First-principles data

Task: estimate the PBEsol+D3 result for a two-dimensional crystal of Sb2Se3 (antimony(III) selenide).
Answer: EA 4.36 eV

Q: What does LAK give for a two-dimensional crystal of BiSb5Se9 (+1.6% uniaxial strain in its plane, at right angles to a shortest lattice vector)?
A: The EA is 4.61 eV.

Q: What does PBE+D3(BJ) give for a two-dimensional crystal of Hg2ClBr3 (remark: doubtful: it relaxed to a cell whose proportions differ from the given one's by over 8%)?
A: The EA is 4.41 eV.

Q: What does GGA-PBE give for a sheet of As4SSe5?
A: The EA is 4.58 eV.

Q: What does GGA-PBE give for a two-dimensional crystal of MoSSe (-2% biaxial strain in its plane) (remark: doubtful)?
A: The EA is 3.48 eV.

Q: What does HSE06@PBE give for a sheet of MoO3?
A: The EA is 6.12 eV.

Task: estimate the HSE06@PBE result for a sheet of PdTe2 (+2% biaxial strain in its plane).
Answer: EA 4.00 eV

Q: What does PBEsol+D3 give for a sheet of CaMg2Cl6?
A: The EA is 2.87 eV.

Q: What does GGA-PBE give for a two-dimensional crystal of MoW3S7Te (-1.2% biaxial strain in its plane) (remark: doubtful)?
A: The EA is 3.49 eV.

Q: What does HSE06 hybrid DFT give for a two-dimensional crystal of SbVC2 (+2.4% biaxial strain in its plane) (remark: doubtful)?
A: The EA is 5.28 eV.

Q: What does PW91 give for a two-dimensional crystal of GaN (gallium(III) nitride)?
A: The EA is 3.49 eV.

Q: What does GGA-PBEsol give for a two-dimensional crystal of Sn2HfSSe5 (+1.5% biaxial strain in its plane)?
A: The EA is 5.64 eV.

Q: What does HSE06 hybrid DFT give for a two-dimensional crystal of InCl3 (indium(III) chloride)?
A: The EA is 3.64 eV.

Q: What does GGA-PBEsol give for a sheet of HfTiS2Se2 (+1.5% biaxial strain in its plane)?
A: The EA is 5.46 eV.

Task: estimate the DFT-LDA result for a two-dimensional crystal of Mo2SeS3 (+1.6% biaxial strain in its plane) (remark: doubtful).
Answer: EA 4.27 eV

Q: What does GGA-PBE give for a two-dimensional crystal of As2Te3 (arsenic(III) telluride) (+4.8% biaxial strain in its plane)?
A: The EA is 4.75 eV.

Q: What does DFT-LDA give for a sheet of SbInSeTe2 (remark: doubtful)?
A: The EA is 4.53 eV.

Task: estimate the GGA-PBE result for a two-dimensional crystal of CoCl2 (cobalt dichloride).
Answer: EA 5.92 eV

Q: What does DFT-LDA give for a sheet of Sn2GeS6?
A: The EA is 5.54 eV.

Task: estimate the GGA-PBE result for a two-dimensional crystal of CaCl2 (calcium chloride).
Answer: EA 2.53 eV

Q: What does GGA-PBEsol give for a sheet of SnO?
A: The EA is 2.47 eV.

Q: What does PBE+D3(BJ) give for a two-dimensional crystal of Ga2SeS (-1% biaxial strain in its plane) (remark: doubtful)?
A: The EA is 3.75 eV.

Task: estimate the r²SCAN+rVV10 result for a sheet of Bi3SbSe6 (remark: doubtful).
Answer: EA 4.90 eV

Q: What does DFT-LDA give for a two-dimensional crystal of BAs (boron arsenide)?
A: The EA is 4.29 eV.

Q: What does GGA-PBEsol give for a two-dimensional crystal of MoWSe4?
A: The EA is 3.70 eV.

Q: What does GGA-PBEsol give for a two-dimensional crystal of Zn3CdO4 (remark: doubtful)?
A: The EA is 4.35 eV.

Q: What does GGA-PBEsol give for a two-dimensional crystal of InS (indium monosulfide) (+2.4% uniaxial strain along a shortest lattice vector, other dimensions held)?
A: The EA is 4.66 eV.

Q: What does GGA-PBEsol give for a sheet of TaReSe4?
A: The EA is 4.05 eV.

Task: estimate the WC result for a sheet of BiInTe3 (remark: doubtful).
Answer: EA 4.12 eV

Q: What does HSE06 hybrid DFT give for a two-dimensional crystal of SnGeRhVTe6 (+2.4% biaxial strain in its plane) (remark: doubtful)?
A: The EA is 4.34 eV.

Task: estimate the DFT-LDA result for a two-dimensional crystal of Mo3SSe3Te2 (remark: doubtful).
Answer: EA 3.93 eV

Task: estimate the MS2 result for a two-dimensional crystal of Ge2SSe3 (remark: doubtful).
Answer: EA 5.55 eV